Relaxed structures from a DFT study of an In vacancy near the interface of Al2O3 on In-terminated InP(001)

They can include metastable forms and reference structures, such as a clean host or a free molecule. Learned potentials proposed many of the starting structures, and made any amorphous part.

A periodic cell (Al58H2In55O98P48, charge -1), relaxed in r2SCAN:
261
Lattice="11.8136 0 0 0 11.8136 0 0.3338 0.4991 31.6408" pbc="T T T"
In 6.453 5.719 0
In 0.503 0.144 0.072
In 8.978 3.053 0.142
O 7.871 10.843 0.111
In 2.75 3.307 0.222
In 11.499 6.29 0.162
In 6.049 0.041 0.427
In 8.909 9.223 0.899
In 2.924 9.088 0.999
P 4.509 4.759 1.536
P 7.398 1.782 1.694
P 10.273 4.647 1.695
P 1.531 1.719 1.823
P 1.343 7.411 1.841
P 7.298 7.487 1.765
P 10.631 10.778 1.845
P 4.532 10.643 2.043
In 5.878 3.278 3.14
In 8.949 0.301 3.192
In 11.802 3.196 3.189
In 3.049 6.069 3.213
In 8.828 6.09 3.255
In 11.838 9.112 3.313
In 2.949 0.33 3.396
In 5.957 8.987 3.371
P 4.52 1.783 4.74
P 10.348 1.766 4.74
P 1.53 4.618 4.679
P 7.36 4.638 4.74
P 10.339 7.583 4.711
P 7.487 10.567 4.675
P 4.401 7.577 4.78
P 1.519 10.563 4.798
In 5.976 0.217 6.165
In 11.805 0.248 6.217
In 2.983 3.188 6.227
In 8.863 3.19 6.227
In 5.919 6.118 6.242
In 11.868 6.119 6.159
In 8.898 9.082 6.21
In 2.974 9.091 6.271
P 1.497 1.71 7.686
P 7.412 1.684 7.688
P 4.443 4.653 7.718
P 10.382 4.661 7.655
P 1.483 7.594 7.686
P 7.403 7.621 7.684
P 4.487 10.578 7.67
P 10.343 10.565 7.697
In 8.908 6.132 9.136
In 2.979 0.222 9.151
In 8.849 0.202 9.201
In 5.939 3.162 9.17
In 11.843 3.199 9.177
In 2.968 6.142 9.182
In 5.911 9.079 9.182
In 11.813 9.07 9.166
P 4.457 1.688 10.625
P 10.357 1.699 10.619
P 7.419 4.675 10.605
P 10.369 7.571 10.645
P 1.499 10.542 10.604
P 1.483 4.702 10.665
P 4.448 7.591 10.664
P 7.353 10.545 10.679
In 11.82 0.192 12.086
In 3.029 3.233 12.072
In 8.897 3.207 12.083
In 2.917 9.045 12.122
In 8.811 8.983 12.097
In 5.846 0.193 12.184
In 5.966 6.124 12.151
In 11.865 6.18 12.221
P 7.393 1.743 13.514
P 1.502 1.762 13.452
P 10.328 10.455 13.474
P 4.492 4.643 13.608
P 10.342 4.664 13.617
P 4.32 10.508 13.631
P 7.386 7.582 13.679
P 1.498 7.672 13.745
In 8.844 11.979 14.863
In 11.853 3.162 15.01
In 2.775 12.043 15.016
In 5.941 3.131 15.107
In 3.158 6.226 15.14
In 8.923 6.113 15.195
In 5.815 9.047 15.165
In 11.614 9.034 15.21
P 10.678 1.265 16.286
P 4.611 1.333 16.42
P 1.69 4.553 16.441
P 7.293 10.728 16.439
P 0.454 11.44 16.4
P 7.532 4.422 16.671
P 10.475 7.404 16.772
P 4.402 7.693 16.768
In 3.071 2.814 17.628
In 8.84 9.098 17.552
In 6.299 6.431 17.85
In 8.995 2.671 18.062
O 1.449 7.924 18.21
In 6.024 12.053 18.434
In 1.299 5.972 18.466
O 7.303 8.078 18.596
In 1.049 11.825 18.782
O 1.542 2.015 18.859
O 7.77 1.315 19.137
O 4.4 3.3 19.149
H 10.061 3.566 19.072
O 8.595 10.23 19.394
O 2.385 10.366 19.397
Al 1.282 8.883 19.615
O 3.234 5.918 19.682
O 4.26 0.658 19.755
O 5.566 10.217 19.795
O 5.983 5.856 19.915
Al 7.097 9.275 19.889
O 11.379 9.339 19.923
O 0.706 4.601 19.962
Al 4.559 4.808 19.972
Al 1.098 2.921 20.287
Al 10.094 10.663 20.341
Al 3.89 10.81 20.295
O 11.559 11.761 20.345
Al 4.344 2.211 20.739
O 11.904 7.056 20.807
Al 7.926 1.403 20.953
O 11.395 2.482 21.05
O 2.363 8.394 21.007
O 6.218 2.165 21.105
Al 3.045 6.821 21.164
O 2.578 2.922 21.263
O 9.485 0.485 21.383
Al 0.43 5.526 21.432
O 7.141 8.239 21.377
Al 6.178 6.715 21.488
Al 10.987 8.389 21.51
O 4.733 4.024 21.567
O 8.493 3.081 21.661
O 9.586 9.602 21.664
Al 11.321 0.837 21.921
O 3.208 10.661 22.018
Al 10.216 3.274 22.131
Al 6.658 3.676 22.092
O 4.52 6.89 22.113
O 7.25 11.947 22.149
O 2.118 5.65 22.183
O 4.234 1.199 22.364
O 10.882 4.902 22.396
O 6.896 5.446 22.517
O 1.22 0.904 22.614
Al 3.054 4.064 22.602
O 9.844 7.42 22.631
Al 2.161 9.277 22.565
Al 8.448 8.591 22.673
O 0.355 9.156 22.659
Al 5.909 1.074 22.81
Al 8.898 11.528 23.028
Al 2.838 12.123 23.038
O 10.784 11.52 23.338
O 10.927 2.301 23.45
O 6.452 2.692 23.555
Al 10.21 6.044 23.633
O 2.848 8.104 23.749
O 1.58 3.732 23.779
O 4.13 4.734 23.876
Al 3.777 6.552 23.949
O 8.483 9.996 23.874
Al 1.033 2.049 23.995
O 7.577 7.711 24.018
Al 11.777 10.268 23.998
O 8.742 1.14 24.169
Al 7.194 6.018 24.215
O 1.797 10.371 24.256
O 8.898 5.201 24.432
O 6.075 0.46 24.599
O 2.769 1.247 24.578
O 11.684 6.371 24.59
Al 7.247 1.772 24.809
O 5.271 6.843 24.845
Al 1.144 5.113 24.868
Al 10.241 1.622 25.084
Al 2.383 8.976 25.225
Al 8.136 8.96 25.288
O 12.032 1.46 25.439
Al 5.009 4.567 25.39
O 6.748 4.778 25.407
O 2.583 5.957 25.383
O 10.979 9.57 25.411
O 6.327 9.578 25.587
O 9.417 7.601 25.752
Al 8.474 4.142 25.89
Al 11.34 7.776 25.864
O 10.157 3.318 25.977
Al 5.383 8.165 26.032
Al 3.677 1.403 26.084
O 4.597 2.972 26.14
Al 6.05 11.253 26.057
O 7.757 2.522 26.264
O 3.709 8.748 26.347
O 1.228 8.32 26.366
O 9.697 0.472 26.491
O 1.008 4.292 26.456
O 4.54 11.812 26.767
O 8.563 9.731 26.897
Al 10.242 10.525 26.875
Al 0.736 0.985 27.011
O 4.48 5.335 27.012
Al 2.598 5.094 27.14
Al 11.377 3.59 27.234
O 11.077 6.549 27.194
Al 9.312 6.656 27.232
O 6.54 7.468 27.239
O 12.044 11.182 27.236
O 2.374 1.451 27.328
O 8.629 5.06 27.434
O 6.911 12.093 27.409
Al 8.395 1.301 27.589
Al 2.579 8.094 27.732
Al 4.801 3.651 27.895
O 11.52 2.003 28.057
O 1.911 6.433 28.105
Al 5.537 6.338 28.26
Al 7.643 8.868 28.252
O 3.06 3.806 28.377
O 10.796 9.433 28.417
O 4.137 7.557 28.537
Al 5.365 12.166 28.534
O 4.874 2.078 28.627
O 6.148 4.636 28.641
Al 12.07 6.14 28.552
O 6.079 9.698 28.637
O 8.827 7.481 28.657
O 8.564 2.69 28.765
O 11.646 4.439 28.817
O 1.99 9.533 28.846
Al 0.396 10.372 28.768
Al 7.878 4.269 28.902
Al 3.056 1.934 28.956
O 9.193 12.133 29.041
Al 10.64 1.23 29.42
O 3.672 11.958 29.356
Al 5.157 8.564 29.57
Al 10.001 8.405 29.675
O 11.468 7.123 29.803
O 8.467 9.55 29.765
O 6.106 7.101 29.925
O 11.782 11.719 29.894
Al 3.006 10.509 29.972
Al 8.024 11.215 29.993
O 6.429 12.039 30.017
O 1.728 2.169 30.153
Al 0.548 3.503 30.171
O 8.119 4.849 30.609
O 10.9 2.488 30.731
O 4.156 9.379 30.716
H 4.274 2.982 30.877
O 1.266 4.751 31.192
O 10.354 8.432 31.432
O 2.091 10.834 31.43

A periodic cell (Al58H2In55O98P48, charge -1), relaxed in r2SCAN:
261
Lattice="11.8136 0 0 0 11.8136 0 0.3338 0.4991 31.6408" pbc="T T T"
In 6.441 5.731 0.001
In 0.503 0.144 0.073
In 8.984 3.078 0.147
O 7.911 10.869 0.098
In 2.76 3.337 0.232
In 11.5 6.326 0.159
In 6.084 0.054 0.435
In 8.941 9.255 0.922
In 2.94 9.102 1.001
P 4.537 4.763 1.563
P 7.434 1.79 1.71
P 10.306 4.66 1.69
P 1.565 1.721 1.818
P 1.373 7.413 1.845
P 7.338 7.496 1.762
P 10.668 10.793 1.876
P 4.569 10.643 2.035
In 8.995 0.326 3.231
In 0.037 3.212 3.196
In 5.928 3.292 3.169
In 3.095 6.092 3.242
In 8.875 6.105 3.265
In 0.078 9.121 3.337
In 3.004 0.343 3.4
In 6.005 9.001 3.379
P 1.589 4.622 4.693
P 10.402 7.581 4.728
P 7.54 10.571 4.694
P 4.583 1.779 4.756
P 10.413 1.785 4.768
P 7.428 4.646 4.759
P 4.468 7.593 4.805
P 1.598 10.561 4.811
In 6.048 0.228 6.205
In 0.082 0.259 6.23
In 3.055 3.194 6.244
In 0.133 6.13 6.191
In 8.969 9.089 6.228
In 8.939 3.215 6.271
In 6.004 6.139 6.269
In 3.056 9.109 6.32
P 1.593 1.706 7.71
P 7.497 1.69 7.723
P 4.527 4.661 7.719
P 10.481 4.67 7.7
P 1.58 7.586 7.726
P 7.506 7.619 7.721
P 4.574 10.594 7.729
P 10.444 10.561 7.694
In 8.986 0.212 9.209
In 3.078 0.251 9.226
In 0.138 3.193 9.216
In 6.018 3.188 9.194
In 3.075 6.123 9.232
In 9.041 6.163 9.203
In 6.022 9.084 9.225
In 11.908 9.079 9.192
P 7.561 4.646 10.613
P 1.57 10.559 10.642
P 10.494 1.678 10.666
P 4.533 1.764 10.693
P 1.605 4.658 10.72
P 4.567 7.579 10.688
P 10.526 7.586 10.727
P 7.527 10.541 10.682
In 6.053 0.267 12.111
In 9.037 3.192 12.123
In 6.126 6.101 12.145
In 2.981 9.02 12.12
In 0.131 0.202 12.197
In 8.999 9.047 12.182
In 3.086 3.232 12.261
In 0.234 6.156 12.298
P 4.507 10.555 13.411
P 7.567 1.713 13.563
P 1.593 1.69 13.696
P 10.492 4.63 13.654
P 4.64 4.711 13.669
P 7.577 7.557 13.661
P 10.468 10.513 13.664
P 1.756 7.566 13.823
In 5.738 8.917 14.934
In 3.09 11.882 15.01
In 6.104 3.166 15.072
In 8.906 11.972 15.087
In 11.895 3.163 15.209
In 9.035 6.049 15.213
In 11.823 8.904 15.157
In 3.944 6.629 15.345
P 2.03 4.651 16.221
P 4.764 1.379 16.402
P 7.18 10.588 16.374
P 10.406 1.594 16.648
P 1.474 10.541 16.585
P 7.484 4.583 16.662
P 10.559 7.391 16.797
In 8.705 8.931 17.448
In 3.107 2.764 17.558
In 5.842 6.41 17.756
P 2.763 9.214 17.868
In 8.826 2.97 18.131
In 0.283 0.395 18.172
In 1.513 5.782 18.305
O 1.597 8.071 18.35
In 6.078 12.048 18.376
O 7.036 8.026 18.454
O 1.477 2.025 18.744
O 7.735 1.355 19.123
O 4.314 3.309 19.157
O 2.778 10.139 19.16
O 8.505 10.103 19.313
H 9.622 3.872 19.373
O 4.282 0.675 19.729
O 3.198 5.981 19.692
Al 7.015 9.181 19.803
O 5.593 10.229 19.824
O 0.692 4.615 19.89
O 5.935 5.832 19.945
Al 0.823 8.433 19.899
Al 4.518 4.811 19.966
O 11.12 9.248 19.968
O 11.461 11.695 20.095
Al 1.074 2.9 20.207
Al 9.924 10.652 20.269
Al 3.983 10.85 20.292
Al 4.311 2.216 20.706
O 11.802 7.088 20.779
Al 7.874 1.424 20.919
O 11.36 2.453 20.98
O 2.218 8.364 21.022
O 6.174 2.202 21.104
O 2.513 2.905 21.234
Al 3.015 6.836 21.211
O 9.442 0.468 21.285
O 7.079 8.201 21.34
Al 0.381 5.511 21.366
Al 6.124 6.683 21.487
O 4.645 4.031 21.571
Al 10.758 8.424 21.6
Al 11.295 0.757 21.727
O 8.45 3.063 21.691
O 9.412 9.674 21.697
O 3.103 10.664 21.921
Al 10.183 3.257 22.084
Al 6.631 3.679 22.104
O 2.036 5.648 22.14
O 4.476 6.909 22.14
O 7.218 11.966 22.118
O 4.202 1.173 22.321
O 10.814 4.924 22.313
O 1.147 0.888 22.526
O 6.836 5.439 22.545
Al 2.995 4.055 22.58
O 9.705 7.417 22.629
O 0.245 9.136 22.634
Al 2.074 9.294 22.563
Al 8.287 8.616 22.69
Al 5.873 1.079 22.79
Al 8.863 11.497 22.967
Al 2.776 12.145 22.957
O 10.754 11.508 23.207
O 10.887 2.365 23.446
O 6.4 2.689 23.56
Al 10.134 6.023 23.605
O 1.521 3.726 23.745
O 2.776 8.098 23.723
Al 0.921 2.045 23.916
O 4.058 4.735 23.878
O 8.402 10.011 23.895
Al 3.722 6.553 23.987
O 7.491 7.722 24.036
Al 11.703 10.284 23.975
O 8.728 1.118 24.119
Al 7.11 6.028 24.24
O 1.722 10.346 24.201
O 8.832 5.207 24.431
O 2.706 1.226 24.514
O 11.611 6.363 24.55
O 6.05 0.441 24.569
Al 7.234 1.742 24.774
Al 1.08 5.105 24.845
O 5.22 6.857 24.854
Al 10.188 1.646 25.064
Al 2.313 8.965 25.206
Al 8.076 8.967 25.308
O 11.976 1.408 25.379
Al 4.958 4.505 25.373
O 6.688 4.766 25.413
O 2.507 5.972 25.365
O 10.914 9.582 25.382
O 6.272 9.576 25.599
O 9.36 7.607 25.753
Al 11.271 7.774 25.85
Al 8.423 4.137 25.886
Al 3.612 1.371 26.035
O 10.118 3.326 25.971
Al 6.005 11.258 26.042
O 4.541 2.93 26.121
Al 5.328 8.17 26.052
O 7.731 2.503 26.225
O 1.157 8.319 26.345
O 3.64 8.747 26.325
O 0.959 4.281 26.428
O 9.648 0.473 26.464
O 4.49 11.802 26.732
O 8.516 9.736 26.903
Al 10.191 10.532 26.869
Al 0.679 0.972 26.967
O 4.424 5.303 26.981
Al 2.544 5.08 27.123
Al 11.336 3.59 27.23
O 11.026 6.533 27.175
Al 9.258 6.651 27.232
O 6.505 7.451 27.228
O 11.994 11.171 27.219
O 2.32 1.424 27.287
O 8.575 5.055 27.429
O 6.865 12.091 27.397
Al 8.356 1.294 27.574
Al 2.527 8.086 27.716
Al 4.744 3.627 27.882
O 11.478 1.991 28.023
O 1.861 6.426 28.084
Al 5.497 6.315 28.24
O 2.999 3.779 28.344
Al 7.603 8.868 28.258
O 10.756 9.425 28.399
Al 12.021 6.135 28.541
O 4.1 7.542 28.495
Al 5.335 12.151 28.534
O 4.825 2.06 28.622
O 6.095 4.617 28.621
O 6.028 9.682 28.618
O 8.499 2.68 28.74
O 8.788 7.481 28.659
O 11.627 4.428 28.808
O 1.943 9.516 28.832
Al 0.354 10.366 28.754
Al 3.006 1.901 28.921
Al 7.826 4.258 28.901
O 9.181 12.131 29.015
O 3.634 11.927 29.324
Al 10.631 1.223 29.412
Al 5.114 8.54 29.551
Al 9.967 8.41 29.671
O 11.413 7.104 29.797
O 8.428 9.551 29.759
O 6.057 7.077 29.912
O 11.764 11.709 29.887
Al 2.968 10.486 29.961
Al 8.022 11.223 29.992
O 6.415 12.026 30.017
O 1.698 2.145 30.132
Al 0.546 3.502 30.167
O 8.09 4.842 30.6
O 10.884 2.493 30.71
O 4.113 9.349 30.697
H 4.26 3.065 30.829
O 1.271 4.751 31.177
O 10.38 8.491 31.412
O 2.083 10.83 31.429

A periodic cell (Al58H2In55O98P48, charge +2, net moment 1 μB), relaxed in r2SCAN:
261
Lattice="11.8136 0 0 0 11.8136 0 0.3338 0.4991 31.6408" pbc="T T T"
In 0.518 0.142 0.047
In 8.973 3.028 0.105
In 11.506 6.262 0.143
O 7.87 10.85 0.115
In 2.739 3.288 0.189
In 6.035 0.034 0.414
In 8.898 9.209 0.859
In 2.928 9.068 0.976
P 4.504 4.752 1.52
P 7.393 1.774 1.683
P 10.263 4.628 1.68
P 1.532 1.711 1.818
P 1.34 7.398 1.832
P 7.291 7.477 1.756
P 10.626 10.765 1.821
P 4.526 10.631 2.038
In 5.875 3.277 3.116
In 8.946 0.291 3.161
In 11.791 3.188 3.166
In 3.044 6.056 3.194
In 8.828 6.08 3.228
In 11.832 9.1 3.284
In 2.946 0.319 3.379
In 5.955 8.978 3.35
P 4.509 1.787 4.725
P 10.335 1.761 4.727
P 1.515 4.616 4.667
P 7.352 4.64 4.726
P 10.327 7.583 4.695
P 7.476 10.57 4.661
P 4.389 7.574 4.766
P 1.503 10.558 4.785
In 5.968 0.221 6.145
In 11.854 6.119 6.144
In 11.794 0.249 6.196
In 2.974 3.188 6.21
In 8.853 3.191 6.207
In 5.908 6.12 6.222
In 8.888 9.084 6.189
In 2.961 9.084 6.251
P 10.358 4.673 7.647
P 1.479 1.72 7.673
P 7.393 1.697 7.677
P 4.424 4.664 7.704
P 1.462 7.601 7.677
P 7.383 7.632 7.668
P 4.467 10.587 7.651
P 10.325 10.573 7.685
In 2.963 0.227 9.131
In 8.88 6.142 9.123
In 8.835 0.211 9.182
In 5.924 3.177 9.156
In 11.829 3.213 9.157
In 2.952 6.15 9.17
In 5.896 9.092 9.163
In 11.794 9.082 9.152
P 4.431 1.708 10.609
P 10.334 1.721 10.598
P 7.386 4.698 10.607
P 10.332 7.592 10.633
P 1.478 10.558 10.593
P 1.459 4.723 10.658
P 4.429 7.611 10.652
P 7.324 10.569 10.669
In 11.803 0.219 12.061
In 3.003 3.242 12.058
In 8.879 3.22 12.062
In 5.931 6.145 12.149
In 8.786 9.012 12.089
In 2.906 9.064 12.103
In 5.827 0.229 12.17
In 11.828 6.203 12.197
P 1.472 1.786 13.444
P 7.367 1.778 13.507
P 10.292 10.503 13.451
P 4.458 4.657 13.61
P 10.329 4.675 13.597
P 4.277 10.559 13.616
P 7.357 7.606 13.69
P 1.447 7.72 13.72
In 8.829 12.026 14.862
In 2.75 0.287 15.035
In 11.816 3.164 15.013
In 5.927 3.16 15.117
In 2.948 6.135 15.081
In 5.843 9.188 15.115
In 8.919 6.108 15.173
In 11.617 9.136 15.189
P 10.663 1.273 16.305
P 4.611 1.367 16.421
P 0.451 11.475 16.417
P 1.593 4.545 16.507
P 4.617 7.426 16.511
P 7.258 10.812 16.456
P 7.577 4.417 16.665
P 10.429 7.511 16.701
In 8.833 9.168 17.598
In 3.054 2.82 17.682
In 6.456 6.35 17.961
In 9.047 2.666 18.136
O 1.495 7.926 18.147
In 6.006 0.308 18.523
In 1.283 5.996 18.573
O 7.273 8.128 18.578
In 1.04 11.82 18.819
O 1.522 2.011 18.871
H 10.113 3.664 19.032
O 7.787 1.332 19.153
O 4.408 3.316 19.154
O 2.415 10.366 19.343
O 8.58 10.269 19.391
Al 1.309 8.895 19.567
O 3.243 5.94 19.684
O 4.234 0.683 19.751
O 5.568 10.256 19.789
O 5.992 5.847 19.945
Al 7.088 9.3 19.918
O 11.402 9.344 19.865
O 0.704 4.574 19.983
Al 4.55 4.812 20.005
Al 1.088 2.897 20.323
Al 3.881 10.827 20.301
Al 10.101 10.677 20.359
O 11.567 11.758 20.378
O 11.904 7.02 20.716
Al 4.339 2.219 20.782
Al 7.922 1.403 20.988
O 11.365 2.474 21.046
O 2.354 8.391 20.975
O 6.212 2.164 21.1
Al 3.043 6.826 21.188
O 2.581 2.919 21.272
O 9.473 0.463 21.384
Al 0.418 5.517 21.449
O 7.141 8.238 21.367
Al 6.182 6.719 21.532
Al 10.998 8.361 21.464
O 4.725 4.015 21.583
O 9.592 9.546 21.603
O 8.489 3.075 21.668
Al 11.313 0.846 21.958
O 3.19 10.655 21.992
Al 6.657 3.667 22.114
O 4.521 6.883 22.113
Al 10.209 3.275 22.153
O 2.105 5.648 22.176
O 7.239 11.942 22.16
O 4.23 1.168 22.37
O 10.878 4.899 22.408
O 6.893 5.434 22.53
Al 2.152 9.268 22.549
O 1.221 0.913 22.616
Al 3.039 4.066 22.624
O 9.869 7.396 22.602
O 0.349 9.133 22.625
Al 8.476 8.571 22.662
Al 5.897 1.049 22.849
Al 8.889 11.537 23.054
Al 2.823 12.095 23.056
O 10.776 11.498 23.325
O 10.923 2.277 23.446
O 6.441 2.674 23.566
Al 10.203 6.047 23.653
O 2.844 8.094 23.726
O 1.576 3.732 23.783
O 8.507 9.979 23.848
O 4.129 4.73 23.887
Al 1.049 2.043 24.014
Al 3.781 6.549 23.986
O 7.597 7.7 23.995
Al 11.767 10.243 23.977
O 8.738 1.144 24.18
Al 7.18 6.019 24.234
O 1.799 10.366 24.213
O 8.891 5.193 24.433
O 6.077 0.447 24.617
O 2.769 1.234 24.586
O 11.691 6.371 24.585
Al 7.24 1.768 24.836
O 5.298 6.856 24.83
Al 1.145 5.117 24.88
Al 10.24 1.626 25.102
Al 2.39 8.976 25.206
Al 8.15 8.953 25.278
O 12.033 1.462 25.444
Al 5.017 4.515 25.39
O 6.747 4.759 25.408
O 2.586 5.967 25.383
O 10.985 9.562 25.4
O 6.349 9.572 25.575
O 9.426 7.59 25.734
Al 8.479 4.139 25.893
Al 11.35 7.775 25.86
O 10.165 3.32 25.975
Al 5.398 8.168 26.031
Al 3.68 1.377 26.095
O 4.609 2.937 26.147
Al 6.059 11.236 26.076
O 7.765 2.521 26.282
O 3.72 8.751 26.321
O 1.238 8.325 26.351
O 9.702 0.472 26.497
O 1.02 4.29 26.461
O 4.544 11.79 26.78
O 8.576 9.723 26.889
Al 10.25 10.522 26.873
Al 0.738 0.981 27.016
O 4.488 5.312 26.995
Al 2.61 5.089 27.146
Al 11.384 3.592 27.235
O 11.085 6.55 27.186
Al 9.319 6.653 27.223
O 6.56 7.459 27.227
O 12.047 11.176 27.226
O 2.378 1.441 27.335
O 8.638 5.057 27.432
O 6.917 12.092 27.417
Al 8.4 1.297 27.6
Al 2.59 8.093 27.713
Al 4.81 3.64 27.901
O 11.531 2.006 28.064
O 1.923 6.434 28.099
Al 5.55 6.329 28.24
Al 7.661 8.861 28.249
O 3.069 3.8 28.386
O 10.802 9.429 28.416
Al 12.082 6.143 28.541
O 4.155 7.556 28.504
Al 5.367 12.161 28.538
O 4.881 2.073 28.641
O 6.157 4.63 28.636
O 6.098 9.694 28.628
O 8.84 7.477 28.652
O 8.586 2.686 28.784
O 11.648 4.444 28.817
O 2 9.529 28.831
Al 0.406 10.365 28.756
Al 7.886 4.265 28.894
Al 3.063 1.926 28.955
O 9.195 12.124 29.044
Al 10.641 1.224 29.413
O 3.673 11.957 29.366
Al 5.165 8.559 29.551
Al 10.016 8.393 29.67
O 11.492 7.13 29.794
O 8.479 9.54 29.781
O 6.109 7.094 29.912
O 11.794 11.718 29.883
Al 3.01 10.5 29.961
Al 8.025 11.206 29.991
O 6.428 12.026 30.019
O 1.748 2.181 30.172
Al 0.547 3.5 30.16
O 8.122 4.846 30.605
O 10.911 2.475 30.733
O 4.162 9.368 30.704
H 4.318 2.978 30.903
O 1.256 4.745 31.199
O 10.347 8.39 31.438
O 2.093 10.82 31.425
In 6.79 6.21 31.615
